{"formula": "germanium (100)-(2×1) with a single chlorine on each dimer atom", "case": "etch step (*Ge)2(*GeCl)GeCl + Cl2(g) → (*Ge)(*GeCl)GeCl2 + *GeCl (Cl2 breaking the Ge-Ge back bond), A = 1.28 nm² per surface cell", "xc": "r2SCAN+rVV10", "remark": "its electronic state is in doubt", "zero-point correction to the activation barrier (from the adsorbed state) [eV]": -0.02, "zero-point correction to the transition-state energy (relative to the separated reactants) [eV]": -0.01}
{"formula": "hydroxylated alpha-Al2O3 (0001) surface with 15.3 bridging OH groups per square nanometre", "case": "reaction (O)2AlMe* + H2O → (O)2Al(OH)* + CH4 (co-reactant's ligand exchange; following O-H* + AlMe3 → O-AlMe2* + CH4 and then O-H* + O-AlMe2* → (O)2AlMe* + CH4; the grafted Al is bonded to two O and one OH of the surface), lateral cell area of 1.37 nm²", "xc": "r2SCAN+rVV10", "zero-point correction to the activation barrier (from the adsorbed state) [eV]": -0.10, "zero-point correction to the transition-state energy (relative to the separated reactants) [eV]": 0.01, "zero-point correction to the adsorption energy before reaction [eV]": 0.10, "zero-point correction to the reaction energy (from the separated reactants to the separated products) [eV]": 0.04}
{"formula": "clean InN(10-10) surface", "case": "reaction GeH4(g) → GeH3* + H* (dissociative adsorption; GeH3 goes to the N atom and H to the In atom) at two top atoms that face each other across a trough (bare In and bare N), lateral cell area of 1.61 nm²", "xc": "r2SCAN+rVV10", "zero-point correction to the activation barrier (from the adsorbed state) [eV]": -0.02, "zero-point correction to the transition-state energy (relative to the separated reactants) [eV]": 0.00, "zero-point correction to the adsorption energy before reaction [eV]": 0.02, "zero-point correction to the reaction energy (from the separated reactants to the product) [eV]": 0.01}
{"formula": "Si0.5Ge0.5(100)-(2×1), with one H on each dimer atom", "case": "etch step (*Si)GeH3 → *SiH + GeH2(g) (GeH2 leaving; once the site has reacted with 2 H2), at the Ge that starts bonded to H at 1.53, H at 1.53, H at 1.54 and Si at 2.40 Å, whose 1.53 Å bond breaks, whose 2.40 Å bond breaks, 1.22 nm² cell", "xc": "r2SCAN+rVV10", "remark": "one random arrangement of the alloy; the saddle covers only part of the step", "zero-point correction to the activation barrier [eV]": -0.08}
{"formula": "silicon (100) surface in the 2×1 reconstruction with one chlorine atom at each end of every dimer", "case": "etch step Cl2(g) → Cl (held as an anion, near the surface but with no covalent bond to it) + Cl (on the site's own Si and its neighbour Si), with the surface's Si-Si (the named bond) parted (the first reaction of Cl2 near the Si-Si dimer bond of (*Si)2(*SiCl)SiCl; biaxially strained by -2%), 1.14 nm² slab model", "xc": "r2SCAN+rVV10", "zero-point correction to the activation barrier (from the adsorbed state) [eV]": -0.01, "zero-point correction to the transition-state energy (relative to the separated reactants) [eV]": 0.00, "zero-point correction to the adsorption energy before reaction [eV]": 0.01, "zero-point correction to the reaction energy (from the separated reactants to the product) [eV]": 0.03}
{"formula": "hydroxylated bixbyite Y2O3(111), with 3.1 bridging OH per nm²", "case": "reaction OH* + N2H4 → NHNH2* + H2O (surface group's replacement), lateral cell size 1.94 nm²", "xc": "r2SCAN+rVV10", "remark": "the saddle covers only part of the step; the saddle may be that of another motion", "zero-point correction to the activation barrier (from the adsorbed state) [eV]": -0.11, "zero-point correction to the transition-state energy (relative to the separated reactants) [eV]": -0.09}
{"formula": "alpha-cristobalite SiO2 (101) surface, single silanol coverage 4.9 /nm²", "case": "reaction O-Cu(acac)* + N2H4 → O-Cu(NHNH2)* + Hacac (co-reactant's ligand exchange; following O-H* + Cu(acac)2 → O-Cu(acac)* + Hacac; the grafted Cu is bonded to one O of the surface), lateral cell area of 1.63 nm²", "xc": "r2SCAN+rVV10", "zero-point correction to the activation barrier (from the adsorbed state) [eV]": -0.09, "zero-point correction to the transition-state energy (relative to the separated reactants) [eV]": 0.02, "zero-point correction to the adsorption energy before reaction [eV]": 0.11, "zero-point correction to the reaction energy (from the separated reactants to the separated products) [eV]": 0.02}
{"formula": "β-Si3N4(0001) with 6.0 F and 6.0 NH per nm²", "case": "etch step (*N)SiF3 + HF(g) + HF(g) → *NH + HF(g) + SiF4(g) (HF breaking the last Si-N back bond, with a second HF as the proton's relay; once the site has reacted with 2 HF), 1.50 nm² cell", "xc": "r2SCAN+rVV10", "zero-point correction to the activation barrier (from the adsorbed state) [eV]": -0.07, "zero-point correction to the transition-state energy (relative to the separated reactants) [eV]": 0.07, "zero-point correction to the co-adsorption energy of both molecules before reaction [eV]": 0.14, "zero-point correction to the reaction energy (from the separated reactants to the separated products) [eV]": 0.09}
{"formula": "amorphous Si2N2O with 1.7 NH2, 3.4 OH and 3.4 NH per nm²", "case": "reaction NH2* + H2S → SH* + NH3 (surface group's replacement), lateral cell size 1.18 nm²", "xc": "r2SCAN+rVV10", "remark": "one patch of a glass that a learned potential made", "zero-point correction to the activation barrier (from the adsorbed state) [eV]": 0.11, "zero-point correction to the transition-state energy (relative to the separated reactants) [eV]": 0.17, "zero-point correction to the adsorption energy before reaction [eV]": 0.06}
{"formula": "hydroxylated (001) surface of anatase TiO2, bearing 4.7 terminal OH groups per square nanometre", "case": "reaction O-H* + O-Ti(C5Me5)(OMe)2* → (O)2Ti(C5Me5)(OMe)* + MeOH (later ligand exchange; following O-H* + Ti(C5Me5)(OMe)3 → O-Ti(C5Me5)(OMe)2* + MeOH; the grafted Ti is bonded to one O of the surface), lateral cell area of 1.28 nm²", "xc": "r2SCAN+rVV10", "zero-point correction to the activation barrier [eV]": 0.00, "zero-point correction to the reaction energy (to the separated products) [eV]": -0.03}
{"formula": "OH-covered a-Ta2O5 with 4.7 OH nm⁻²", "case": "reaction O-Ti(NMe2)3* + H2O → O-Ti(NMe2)2(OH)* + HNMe2 (co-reactant's ligand exchange; following O-H* + Ti(NMe2)4 → O-Ti(NMe2)3* + HNMe2; the grafted Ti is bonded to two O and one OH of the surface), lateral cell area of 1.27 nm²", "xc": "r2SCAN+rVV10", "remark": "one patch of a glass that a learned potential made; other bonds change too", "zero-point correction to the activation barrier (from the adsorbed state) [eV]": -0.11, "zero-point correction to the transition-state energy (relative to the separated reactants) [eV]": 0.00, "zero-point correction to the reaction energy (from the separated reactants to the separated products) [eV]": 0.09}
{"formula": "chlorine-terminated Ge(001)-2×1 surface", "case": "reaction SiH2Cl2(g) + Cl* → H* + SiHCl3(g) (exchange with a surface group; the two bonds swap partners) at a surface Sn atom next to Ge, lateral cell area of 2.56 nm²", "xc": "r2SCAN+rVV10", "zero-point correction to the activation barrier (from the adsorbed state) [eV]": -0.02, "zero-point correction to the transition-state energy (relative to the separated reactants) [eV]": 0.00, "zero-point correction to the adsorption energy before reaction [eV]": 0.02, "zero-point correction to the reaction energy (from the separated reactants to the separated products) [eV]": -0.03}
{"formula": "clean Si0.75Ge0.25(001)-2×1, strained to the lattice of Si (−1.0%)", "case": "reaction Pb (adatom) + Si (top layer) → Pb (top layer) + Si (adatom) (an adatom's exchange into the top layer), 2.36 nm² cell", "xc": "r2SCAN+rVV10", "remark": "a structure isn't fully relaxed; one random arrangement of the alloy", "zero-point correction to the activation barrier [eV]": -0.02}
{"formula": "bare Cu2O(111) slab", "case": "etch step CF4(g) → CF3 (near the surface, with no covalent bond to it) + F (on 1 Cu), with the surface's Cu-Cu and Cu-Cu formed (CF4 breaking its C-F bond), 1.24 nm² slab model", "xc": "r2SCAN+rVV10", "remark": "the surface is metastable, as it has a lower form", "zero-point correction to the activation barrier (from the adsorbed state) [eV]": -0.09, "zero-point correction to the transition-state energy (relative to the separated reactants) [eV]": -0.09, "zero-point correction to the adsorption energy before reaction [eV]": 0, "zero-point correction to the reaction energy (from the separated reactants to the product) [eV]": -0.06}
{"formula": "otherwise clean Ge(001)-(2×1) with the first atom dimerised to one Ga atom", "case": "reaction Cl* + H* → HCl(g) (recombinative desorption) at neighbouring atoms of two dimers in one row (Ge-Cl and Ge-H), lateral cell area of 2.56 nm²", "xc": "r2SCAN+rVV10", "remark": "the saddle may be that of another motion", "zero-point correction to the activation barrier [eV]": -0.04}
{"formula": "fluorinated bixbyite In2O3(111), with 10.1 F per nm²", "case": "etch step HF(g) → F (on 1 In) + H (on 1 O) (HF splitting its H-F bond, starting over In and O), 1.78 nm² cell", "xc": "r2SCAN+rVV10", "remark": "the surface has many forms, and lower ones may exist", "zero-point correction to the activation barrier (from the adsorbed state) [eV]": -0.03, "zero-point correction to the transition-state energy (relative to the separated reactants) [eV]": 0.02, "zero-point correction to the adsorption energy before reaction [eV]": 0.05, "zero-point correction to the reaction energy (from the separated reactants to the product) [eV]": 0.09}